Interstitial Zn in CdZn4Se5 (space group R3m) was studied in r2SCAN with HSE06 band edges (remark: further charges may be stable), where its transition level above valence band (+2/0) equals 1.80 eV and its transition level below conduction band (+2/0) equals 0.10 eV.
Within r2SCAN+U, the (01-12) facet of InCrF6 (space group R-3) (top layer F, then 2 F) is found to have a surface energy of 0.8 J/m².